First-principles data

At the PBEsol level, LaNiAl2 (space group Cmmm) (+1.5% biaxial strain in the (001) plane) shows a lattice constant a of 4.334 Å, a lattice constant b of 17.97 Å, a lattice constant c of 4.140 Å, a density of 5.182 g/cm³, a mean distance to the nearest neighbour of 2.649 Å and a shortest distance from Ni to its first shell of neighbours of 2.434 Å.
According to HSE06@PBE, Mg<sub>2</sub>SiGeN<sub>4</sub> (space group No. 7) (ε<sub>biax</sub> = +1.5% in the (010) plane) has a calculated smallest direct gap of 4.864 eV.
At the r2SCAN level, BaCaHf<sub>2</sub>O<sub>6</sub> (space group No. 123) shows a formation energy of -3.6 eV per atom.
At the r2SCAN level, Ba2SnTiO6 (space group Amm2) shows a volume of 14 Å³ per atom.
At the PBE+U level, Mg3CoSi2O8 (space group Imma) shows a formation energy of -2.9 eV per atom.
According to HSE06, Mo<sub>2</sub>STe<sub>3</sub> (space group No. 44) (+1% (010) biaxial strain, out-of-plane dimension fixed) has a calculated smallest direct gap of 0.866 eV.
At the PBEsol level, Ti<sub>2</sub>Si<sub>3</sub>C<sub>5</sub> (space group No. 156) (-1% [0001] uniaxial strain) shows a volume of 11 Å³ per atom.
At the r2SCAN level, HfTa<sub>3</sub>Si<sub>4</sub> (space group No. 6) (remark: doubtful: it includes the strain energy of another functional's geometry) shows a formation energy of -0.5 eV per atom.
At the LDA level, Ga<sub>2</sub>TeSe (space group No. 160) shows a shear modulus (Hill average) of 17.72 GPa, a Young's modulus (Hill average) of 44.47 GPa, an elastic constant C11 of 88.93 GPa, an elastic constant C12 of 22.26 GPa and an elastic constant C13 of 13.56 GPa.
According to PBE+D3(BJ), MoReS<sub>2</sub>Se<sub>2</sub> (space group No. 187) (ε<sub>biax</sub> = +3.6% in the (0001) plane) has a strain normal to the (0001) plane of -2.978 %.
According to PBE+D3(BJ), hafnium nitride chloride (space group No. 166) (+2.4% (0001) biaxial strain, out-of-plane dimension fixed) has an energy relative to the unstrained cell of 15.09 meV/atom and a mean in-plane stress, positive in tension of 5.570 GPa.
According to PBEsol, Li<sub>5</sub>Cl<sub>4</sub>Br (space group No. 71) (ε<sub>biax</sub> = +2.4% in the (010) plane) has a longest distance from Br to its first shell of neighbours of 2.731 Å and a strain normal to the (010) plane of -1.508 %.
According to PBEsol, TaSi (space group No. 65) (remark: without LO-TO splitting) has a highest zone-center phonon of 397 cm⁻¹.
At the PBE level, LiMg<sub>6</sub>InO<sub>8</sub> (space group No. 123) (ε<sub>biax</sub> = +1.5% in the (110) plane) shows an electron effective mass of 0.36 electron masses.
At the SevenNet-0 (machine-learned potential) level, NiCuMg (space group No. 156) shows a volume of 14 Å³ per atom.
At the PBEsol level, FeNiBP (space group Pm) (at 2 GPa) shows a volume of 9 Å³ per atom.